When a nanosheet of TiSTe (P3m1, No. 156) (layer count 2) is calculated with rVV10 (remark: doubtful), the electronic density of states near the Fermi level (within about 0.2 eV) is 0.396 states/eV per atom.

We ran PBE+rVV10L on a nanosheet of SnTiS2Se2 (Pm, No. 6) (1 monolayer) and found that its electronic density of states near the Fermi level (within about 0.2 eV) is 0.182 states/eV per atom.

When Zn2CaAsSb (P3m1, No. 156) is calculated with PBEsol, the electronic density of states near the Fermi level (within about 0.2 eV) is 0.037 states/eV per atom, the modulus of rigidity (Hill average) is 31.41 GPa, the Young's modulus E in the Hill approximation is 79.77 GPa, the elastic constant C11 is 110.5 GPa, the elastic constant C12 is 37.11 GPa and the elastic constant C13 is 33.40 GPa.

When SnCuO2 (P4mm, No. 99) is calculated with rev-vdW-DF2 (remark: doubtful), the electronic density of states near the Fermi level (within about 0.2 eV) is 0.410 states/eV per atom and the Fermi velocity averaged over the Fermi surface is 3.445 10⁵ m/s.

When a nanosheet of 1T-titanium diselenide (P-3m1, No. 164) (layer count 2) is calculated with LDA, the electronic density of states near the Fermi level (within about 0.2 eV) is 0.302 states/eV per atom.

We ran PBEsol on the (100) surface of MoFeP (Pnma) (8.8 Å film) (remark: doubtful) and found that its electronic density of states near the Fermi level (within about 0.2 eV) is 1.077 states/eV per atom.

We ran revPBE on HfNi2Si2 (I4/mmm) and found that its electronic density of states near the Fermi level (within about 0.2 eV) is 0.519 states/eV per atom.

When a nanosheet of 2H-tantalum disulfide (1 monolayer) is calculated with LDA, the electronic density of states near the Fermi level (within about 0.2 eV) is 0.752 states/eV per atom.